Simulation summary

HSE gives substitutional Na on the Hf site (Na_Hf) in m-HfO2 (spin state with total moment 0 μB for defect charge -1 and 1 μB for defect charge -2) (remark: one charge is never the lowest (negative U); the carrier changes its orbital on the way; one vibration describes it poorly; from an extrapolated curve; such barriers missed their lab check, and real ones can be far lower) a height of the crossing point above the initial-state minimum in the configuration coordinate diagram, electron capture at q = -1 of 0.06 eV and a non-radiative electron-capture barrier by Marcus theory, starting from charge state -1 of 0.00 eV.